Simulation summary

| Crystal | Symmetry | Method | Remark | Result |
|---|---|---|---|---|
| La2Pt3Al5 | Ibam | r²SCAN | - | ħω_p (intraband, unscreened) 2.43 eV; smallest principal value of unscreened ħω_p 1.99 eV; lowest volume plasmon energy Ep 14.23 eV; opaque-surface solar absorptance α_sol 45 %; visible transmittance T_vis at a film thickness of 10 nm 30 %; spectral width of the hyperbolic regime 0.00 eV |
| TlCr2PaO8 | C2/m | r²SCAN | - | Cr atomic magnetic moment μ(Cr) 0.70 μB; Pa atomic magnetic moment μ(Pa) 0.08 μB |
| MnZr4(PO4)6 | R-3 | r2SCAN+U | - | Mn-site Vzz -3.49 ×10²¹ V/m²; η of the EFG at Mn 0.00; magnitude of the Mn quadrupole coupling constant 27.8 MHz; highest zero-field quadrupole resonance frequency of the Mn nuclei 8.35 MHz; P-site Vzz -1.59 ×10²¹ V/m²; η of the EFG at P 0.51 |
| Sc3ZnO | Pm-3m | r²SCAN | - | shear modulus μ 83.1 GPa; elastic modulus 199 GPa; Poisson's ratio (μ) 0.20; crystallographic density Dx 4.37 g/cm³; bulk modulus B 109 GPa; A^U 0.00 |
| La4Ir2F | Fd-3m | r²SCAN | - | La atomic magnetic moment μ(La) 0.03 μB |
| Cs2Tl2Te2Se | C2/m | r2SCAN+rVV10 | - | occupied Te 5s band centre relative to EF -10.62 eV; n(Te 5p) per atom summed over filled states 4.6; occupied Te 5p band centre relative to EF -1.83 eV; n(Se 4p) per atom summed over filled states 4.8; occupied Se 4p band centre relative to EF -1.79 eV |
| Rb2K3AgBr6 | C2/m | r2SCAN+rVV10 shifted to the HSE06 gap | - | photon energy at which the direct absorption coefficient reaches 1 μm⁻¹ 5.15 eV; calculated absorption onset relative to the band gap 0.88 eV; photon energy at which the direct absorption coefficient reaches 10 μm⁻¹ 5.80 eV; absorption coefficient at 589 nm from direct transitions 0.00 per μm; η_max of an ideal 0.5 μm thick solar cell (direct transitions only) 0.0 % |
| Tl3LaTb2Se6 | C2/m | HSE | 4f levels left out | calculated electronic band gap 1.83 eV |
| SbBO3 | P2_1/c | r2SCAN+rVV10 | - | energy separation between the two highest valence bands 0.49 eV |
| Ta4CoP | P4/mcc | r²SCAN | - | interband contribution to ε2 at 3 eV 22; interband contribution to ε2 at 5 eV 13 |
| K2GeSeS2 | P-1 | r2SCAN+rVV10 | - | electron DOS effective mass 2.0 m_0; effective density of states in the conduction band at room temperature 7.3e+19 per cm³; energy separation to the next conduction band 0.56 eV; effective mass (holes) 4.0 m_0; m*_DOS,h 8.1 m_0; NV (300 K) 5.7e+20 per cm³ |
| Li8As2Po | Immm | r²SCAN | - | ⟨V_Bader⟩(Li) 3.9 Å^3; ⟨V_Bader⟩(As) 50.3 Å^3; ⟨V_Bader⟩(Po) 56.0 Å^3 |
| NaTlMnI6 | P312 | r2SCAN+U+rVV10 | - | formation energy per atom -0.66 eV per atom |
| SrPdAu2Ge | Imm2 | r²SCAN | - | C44 23.7 GPa; C55 25.6 GPa; C66 22.1 GPa |
| Dy5Tl3 | P63/mcm | r²SCAN | - | crystallographic density Dx 10.3 g/cm³ |
| ScRu3C | Pm-3m | r²SCAN | - | C11 508 GPa; C12 126 GPa; C44 130 GPa |